inward transport of atomic fluorine at the ZrSi$_2$ (021) facet terminated by silicon, a, b, c with c < a < b, 9.8 atoms of F per nm² adsorbed (6 per cell), weakest-bound atom's move from its most favourable surface site to its most favourable site at most 2.58 Å below the surface, the others remaining on the surface; r2SCAN+rVV10 on rescaled rev-vdW-DF2 geometries (remark: not checked against measurements; a whole plane shifted sideways, so it may depend on the slab's size; the saddle leads to a state with another adatom moved); overall energy barrier without zero-point correction: 4.25 eV
Ge(100)-(2×1), with one H on each dimer atom, reaction Ge-H* + SiH(NMe2)3 → Ge-SiH(NMe2)2* + HNMe2 (ligand exchange on a hydrogen-ended surface), 1.28 nm² cell; rev-vdW-DF2//r2SCAN+rVV10 (remark: not checked against measurements; includes a rearrangement after desorption); energetic span of the reaction path, desorption included (largest rise from any state to a later one): 0.69 eV
surface-fluorinated α-Al$_2$O$_3$(0001), 10.2 F nm⁻², ligand transfer F* + Al(C2H5)3 → C2H5* + AlF(C2H5)2, which hands C2H5 to a top Al atom (originally bonded to 2 O and 2 F), 1.37 nm² surface cell; ωB97M-V//r2SCAN+rVV10 (remark: r2SCAN+rVV10 missed its lab check on barriers; a higher saddle may lie on the way; a more strongly bound state lies off this path; the starting site has a lower form); effective barrier including desorption, defined as the largest rise from any state to a later state: 1.23 eV
H out-diffusion at the stepped Rh(211) surface, least strongly bound atom of the H adlayer (9.9 nm⁻², 7 per cell), from its lowest-energy site within 2.15 Å below the surface to its lowest-energy adsorption site, other adatoms remaining on the surface; r2SCAN+rVV10 on rescaled rev-vdW-DF2 geometries (remark: not checked against measurements; the slab may have a lower magnetic state; the saddle leads to a state with another adatom moved); overall energy barrier without zero-point correction: 0.15 eV
outward oxygen transport at the (10$\bar{1}$1)-oriented ruthenium surface, absorbed O (up to 2.15 Å deep) to adsorbed, each in its lowest-energy site, 1.5 atoms/nm²; rev-vdW-DF2 (remark: this method missed its lab check); overall energy barrier without zero-point correction: 0.08 eV; ZPE correction to E$_a$: -0.05 eV; attempt frequency at 300 °C: 1.2e+13 s⁻¹
amorphous SiO$_2$ surface with 1.4 free OH/nm², etch step (*O)3SiF + HF(g) + NH3(g) → (*O)2SiF2 + *OH + NH3(g) (HF breaking the Si-O back bond, with NH3 as the proton's relay), Si site with initial bond lengths Si-F 1.58 Å and Si-O 1.62, 1.64, 1.66 Å, breaking the 1.66 Å bond, 1.45 nm² cell; HSE06-D3(BJ)//r2SCAN+rVV10 (remark: r2SCAN+rVV10 missed its lab check on barriers; a barrierless path may exist; a higher saddle may lie on the way; one patch of a glass that a learned potential made; one site of one small amorphous model; other bonds change too; the saddle covers only a later part of the step; the surface is metastable, as it has a lower form); overall reaction barrier, taken as the greatest climb from any state to a later one on the energy profile including desorption: 0.58 eV
outward diffusion of F at the stepped Ir(211) surface, the most weakly bound atom of an adsorbed layer of 5.5 F atoms/nm² (4 per cell), with the others left on the surface, from its most stable site up to 2.15 Å deep to that on the surface; BEEF-vdW on rescaled rev-vdW-DF2 geometries (remark: not checked against measurements; a host atom moved far off its site; metastable, as a structure with a displaced host atom lies lower; the saddle leads to a state with a displaced host atom); overall energy barrier without zero-point correction: 0.07 eV
AlN(10-10), with one NH2 on each top Al and one H on each top N, reaction N-H* + Ti(OiPr)4 → N-Ti(OiPr)3* + iPrOH (first ligand exchange), 0.93 nm² cell; rev-vdW-DF2//r2SCAN+rVV10 (remark: r2SCAN+rVV10 missed its lab check on barriers); overall barrier for reaction and desorption, taken as the largest uphill energy difference from any earlier to any later state: 1.18 eV
outward fluorine transport at the (111)-oriented molybdenum surface, adsorbed fluorine at 9.7 atoms per nm² (5 per cell), only the most loosely bound atom below the surface, moving from its most favorable site between 2.15 and 4.3 Å deep to the most favorable one at most 2.15 Å deep; r2SCAN+rVV10 on rescaled rev-vdW-DF2 geometries (remark: not checked against measurements; metastable, as a structure with another adatom moved lies lower); overall energy barrier without zero-point correction: 0.22 eV
fluorinated w-ZnO(10$\bar{1}$0) (11.9 F/nm²), ligand transfer F* + B(CH3)3 → CH3* + BF(CH3)2, which hands CH3 to a top Zn atom (originally bonded to 4 F and 1 O), 1.34 nm² surface cell; RPBE//r2SCAN+rVV10 (remark: r2SCAN+rVV10 missed its lab check on barriers; a more strongly bound state lies off this path; the surface is metastable, as it has a lower form); effective barrier including desorption, defined as the largest rise from any state to a later state: 1.29 eV
amorphous InGaZnO4 with 6.9 OH per nm², reaction OH* + aniline → NHPh* + H2O (surface group's replacement), 1.16 nm² cell; RPBE//r2SCAN+rVV10 (remark: not checked against measurements; a higher saddle may lie on the way; one patch of a glass that a learned potential made; other bonds change too; the barrier may be largely the molecule's release from another site; the path ends above the lowest product, and the step's own rise may be far lower); overall barrier for reaction and desorption, taken as the largest uphill energy difference from any earlier to any later state: 1.10 eV
inward transport of atomic fluorine at the TaSi$_2$ (10$\bar{1}$2) facet terminated by silicon, 4.9 F/nm² (5/cell), weakest-bound adatom, surface → subsurface (≤ 2.15 Å deep), most stable site of each, rest on the surface; BEEF-vdW on rescaled rev-vdW-DF2 geometries (remark: not checked against measurements); overall energy barrier without zero-point correction: 3.87 eV
hydroxylated monoclinic HfO2(-111), with 2.3 terminal OH, 2.3 bridging OH and 2.3 H2O per nm², reaction O-H* + Zr(NMe2)4 → O-Zr(NMe2)3* + HNMe2 (first ligand exchange), 1.31 nm² cell; ωB97M-V//r2SCAN+rVV10 (remark: r2SCAN+rVV10 missed its lab check on barriers; a barrierless path may exist; includes a rearrangement after desorption; other bonds change too); energetic span of the reaction path, desorption included (largest rise from any state to a later one): 0.03 eV
oxygen ingress at the Si/Ti-terminated (0001) face of Ti$_5$Si$_3$, 10.4 O/nm² (5/cell), weakest-bound adatom, surface → subsurface (≤ 2.15 Å deep), most stable site of each, rest on the surface; RPBE on rescaled rev-vdW-DF2 geometries (remark: not checked against measurements; metastable, as a structure with one of the layer's atoms under the surface lies lower; the saddle leads to a state with another adatom moved); overall energy barrier without zero-point correction: 0.64 eV
outward diffusion of N at the Si-terminated hexagonal MoSi$_2$(10$\bar{1}$1) surface, adsorbed nitrogen at 5.6 atoms per nm² (4 per cell), only the most loosely bound atom below the surface, moving from its most favorable site between 2.15 and 4.3 Å deep to the most favorable one at most 2.15 Å deep; rev-vdW-DF2 (remark: not checked against measurements; the layer reconstructs the surface, and other reconstructions may be lower; a lower route may have been missed); overall energy barrier without zero-point correction: 0.56 eV; ZPE correction to E$_a$: -0.03 eV; attempt frequency at 300 °C: 8.6e+12 s⁻¹
inward transport of atomic nitrogen at the Al$_3$Ta (110) facet terminated by aluminum, 4.3 at./nm² of adsorbed N (3 per simulation cell), weakest-bound atom migrating from the shallower (≤ 2.15 Å) to the deeper (2.15–5 Å) subsurface region, most stable site in each, others as surface spectators; rev-vdW-DF2 (remark: not checked against measurements); overall energy barrier without zero-point correction: 1.57 eV; ZPE correction to E$_a$: -0.02 eV; attempt frequency at 300 °C: 7.2e+12 s⁻¹